When Ge-O bond breaking by H$_3$PO$_4$(aq) in GeO$_2$ modeled as a GeCl(OH)$_2$-OGeH$_3$ cluster (associative pathway, 3 additional explicit waters, etchant concentration 1 mol/L) is calculated with PBE0-D3(BJ)/SMD//B3LYP-D4 (remark: this method missed its lab check; the change with temperature is unreliable; rough, as its top isn't a saddle), the log10 of the per-bond transition state theory rate in s⁻¹ at 80 °C in 1 M etchant is 6.5 and the log10 of the per-bond transition state theory rate in s⁻¹ at 160 °C in 1 M etchant is 5.5.
We ran transition-state theory on rev-vdW-DF2//r2SCAN+rVV10 on tetrakis(dimethylamido)hafnium adsorbed on a full inhibitor layer of ethanethiol (bound by EtSH + OH* → C2H5S* + H2O; 3.3 per nm²), less one molecule per cell, on amorphous HfO2 with 6.7 OH per nm² (1.19 nm² cell, gas at 10 Pa) (remark: not checked against measurements; one patch of a glass that a learned potential made; with estimated vibrations) and found that its log10(θ) at adsorption-desorption equilibrium for the intact molecule, 250 °C, reactions ignored is -5.9.
When the K–Sb pair (neutral atoms, isolated) (collision: head-on, energy: CM frame, electronic state: lowest found) is calculated with scalar-relativistic CCSD(T) (remark: not checked against measurements), the apsis of the collision at 1000 eV is 0.602 angstrom and the apsis of the collision at 3000 eV is 0.4074 angstrom.
When a bilayer of α-In2Se3 (fourfold side up) on α-In2Se3 (fourfold side down) in AbBcA AcBbA stacking (compressive normal stress of 4 GPa across the layers, letters run bottom to top, capital letters denote anions) is calculated with HSE06-D3(BJ) on r2SCAN+rVV10 geometries (remark: not checked against measurements; a layer's own planes slip at some shifts, so it may keep its form only by symmetry; sensitive to the layer spacing, which this method didn't relax), the energy (enthalpy) relative to AbBcA BaCcB stacking is 447.77 meV per unit cell.
We ran harmonic transition-state theory on optB88-vdW//rev-vdW-DF2 on the reaction cyclo[C(CH3)CH2CH2CHCH]* → MeCpH* + H* on Rh(211) (MeCpH: 1-methylcyclopentadiene) (remark: the same calculation in rev-vdW-DF2 missed its lab check on barriers) and found that its log10(k$_1$/s⁻¹), forward step, T = 200 °C is 10.6, its log10(k$_1$/s⁻¹), forward step, T = 300 °C is 10.9, its log10(k$_1$/s⁻¹), forward step, T = 400 °C is 11.1 and its log10 k$_b$ (s⁻¹ per site, unit coverages) at 300 °C is 6.6.
We ran PBEsol on rutile TiO$_2$ with 1 Ti replaced by Mg and 1 oxygen vacancy in a supercell of 8 formula units (most stable structure found, P1 symmetry, (110) film epitaxially constrained to RuO$_2$, axes referred to ideal rutile with a ≤ b) (remark: the same calculation in r2SCAN+rVV10 missed its lab check; for one orientation of the dopants; the cell is polar, so this may be a frozen ferroelectric's response; r2SCAN+rVV10 missed a lab check of how strain shifts anatase's soft mode; undoped rutile TiO2 comes out much too soft) and found that its soft-mode frequency ω$_s$ in the a direction is 46 cm-1, its soft-mode frequency along the b axis is 94 cm-1, its soft-mode wavenumber along c is 46 cm-1, its soft-mode share of the a-axis lattice permittivity is 0.21, its soft-mode fraction of the ionic dielectric tensor component ε$_{ion}$,bb is 0.36 and its fraction of the c-axis ionic permittivity due to the soft mode is 0.58.
We ran RPBE//rev-vdW-DF2 on Ta(NH)F* → TaNF* + H* on the N-terminated ε-TaN(10$\bar{1}$1) surface and found that its activation energy (E$_a$) relative to the adsorbed reactant state is 0.88 eV.
When the H–Ir pair (neutral atoms, isolated) (collision: head-on, energy: CM frame, electronic state: lowest found) is calculated with scalar-relativistic r2SCAN (remark: not checked against measurements; lacks spin-orbit coupling, which matters here), the apsis of the collision at 1 eV is 1.101 angstrom, the apsis of the collision at 3 eV is 1.042 angstrom, the apsis of the collision at 10 eV is 0.915 angstrom, the apsis of the collision at 30 eV is 0.746 angstrom and the apsis of the collision at 100 eV is 0.544 angstrom.
When magnesium and silicon co-doped zinc blende GaN, 25 at.% Mg and 25 at.% Si on the cation sublattice (unstressed, disorder represented by a single Ga$_{24}$Mg$_{12}$Si$_{12}$N$_{48}$ quasirandom cell) is calculated with PBEsol (remark: the same calculation in HSE06 missed its lab check), the theoretical energy gap (counting any defect levels) is 1.7 eV.
When the reaction MoCl5 → MoCl4* + Cl* on clean Ta(110) (supercell area of 1.23 nm²) is calculated with optB88-vdW//r2SCAN+rVV10 (remark: not checked against measurements; the path is probably at a poor site), the ΔE$_{rxn}$ (separated reactants → adsorbed products) is -7.52 eV.
We ran harmonic transition-state theory on RPBE//rev-vdW-DF2 on the reaction Co(tmeda)Cl2* → Co(CH3N(CH3)CH2CHN(CH3)CH3)Cl2* + H* on Si-terminated CoSi2(111) (tmeda: tetramethylethylenediamine) (remark: the path may rise further; the barrier may be too low, as DFT didn't follow the whole path; only an estimate, as no saddle converged) and found that its log10(k$_1$/s⁻¹), forward step, T = 200 °C is -12.1, its log10(k$_1$/s⁻¹), forward step, T = 300 °C is -8.2, its log10(k$_1$/s⁻¹), forward step, T = 400 °C is -5.4 and its log10 of the reactive uptake coefficient per gas-surface collision at T = 300 °C is -23.5.
When an In atom (bonded to 5 O; 2.24 Å from the defect) at an O vacancy (charge +2; the missing O was bonded to 1 In, 1 Ga and 1 Zn; nearest metals In at 2.2 Å, Zn at 2.7 Å, Ga at 2.8 Å, Zn at 3.0 Å and Zn at 3.2 Å) in amorphous InGaZnO4 of low density (5.24 g/cm³) is calculated with r2SCAN (remark: not checked against measurements; a learned potential made the glass; without the cell's charged background, about 0.2 eV higher per unit of positive charge; with the core hole its sign may differ), the initial-state contribution to the In 1s binding energy shift from the average over In atoms in the defect-free film is 0.56 eV and the initial-state In 1s core-level shift (CLS) from the same atom's binding energy in the pristine structure is 0.70 eV.
We ran r2SCAN (VASP) on Sb on Si's site at the quadruple Shockley stacking fault (4,4) on (0001) in SiC in P63mc (4H polytype, Zhdanov numbers counted towards the Si face, charge +1) (remark: not checked against measurements; uncertain by about 0.01 eV from the potential step across the fault) and found that its segregation energy (on the site nearest the fault plane, negative if bound, from the bulk's hexagonal site, from the side of the polar fault on which the guest's energy is lower) is 0.129 eV and its segregation energy (on the lowest site near the fault, negative if bound, from the bulk's hexagonal site, from the side of the polar fault on which the guest's energy is lower) is 0.122 eV.
We ran HSE06 ΔSCF on r2SCAN geometries on a N dopant on an O site in cuprite (Cu$_2$O) (charge -1, atom: O with 4 Cu at 1.83 to 1.87 Å, 3.7 Å from the defect) (remark: such values missed their lab check) and found that its O 1s binding energy shift with respect to the pristine bulk is -0.59 eV.
When a (110) superlattice of rutile TiO2 and HfO2 (1 and 3 cation planes in turn, stress-free, space group Pm, the ideal rutile cell's axes a ≤ b) is calculated with PBEsol (remark: the same calculation in PBEsol on the r2SCAN+rVV10 structure missed its lab check), the high-frequency dielectric constant along a is 4.91, the ε$_∞$ (E ∥ b) is 4.91 and the cc component of the high-frequency dielectric tensor ε$_∞$ is 5.50.
When interstitial Al in monoclinic ZrO2 in P21/c is calculated with r2SCAN with HSE06 band edges + a polaron self-interaction correction (remark: a lower state may be missing; a charge may not be stable), the 0–0 transition energy for hole capture starting from charge state +2 is 4.19 eV, the Franck–Condon shift for hole capture at charge +2 is 0.92 eV, the average phonon energy ⟨ħω⟩ for hole trapping at a defect of charge +2 is 75 meV, the lower limit of the Huang-Rhys parameter for hole capture at q = +2 is 12.4, the classical barrier ΔE$_b$ for non-radiative hole capture in the +2 charge state is 2.88 eV and the full width at half maximum of the emission band at 300 K for hole capture at charge +2 is 0.65 eV.